DFT results

Crystal	Space group	System	Method	Remark	Highest zone-center phonon [cm-1]
IrRu5	Amm2	-	PET-OMat-S (machine-learned potential)	without LO-TO splitting	246
CsNiS2	Immm	-	PET-OMat-S (machine-learned potential)	without LO-TO splitting	358
La2Ni3Pd4	Fmmm	-	DFT-PBEsol	without LO-TO splitting	241
Co3MoNi3Ta	Amm2	-	PET-OMat-S (machine-learned potential)	without LO-TO splitting	279
Co3Nb2NiSi4	P-4m2	-	PET-OMat-S (machine-learned potential)	without LO-TO splitting	528
Co2Pt3Ni2	I4mm	-	EAM (force field)	without LO-TO splitting	285
C4CoKO4	I-4	-	PET-OMat-S (machine-learned potential)	without LO-TO splitting	1996
UNi5	F-43m	+1.5% biaxial strain in the (111) plane	DFT-r2SCAN	without LO-TO splitting	397
Mn3Co3Ni2	Immm	-	DFT-PBEsol	without LO-TO splitting	319
Pt2NiSi3	R3m	-	PET-OMat-S (machine-learned potential)	without LO-TO splitting	368
Al6CuNiPt2	P3m1	-	MACE-MPA-0 (machine-learned potential)	without LO-TO splitting	374
ordered GaTe0.5Se0.5	P63mc	under biaxial strain of +0.8% in the (0001) plane	r2SCAN+D3(BJ)	without LO-TO splitting	294
C6N6O3	P21/c	-	r2SCAN+D3(BJ)	without LO-TO splitting	2332
C18H10Cl2O2S2	P-1	-1.2% uniaxial strain along [100]	rVV10	without LO-TO splitting	3131
BMg3N3	P4/mmm	-	SOGGA11	without LO-TO splitting	1745
ScWN3	R3c	-	DFT-PBEsol	without LO-TO splitting	947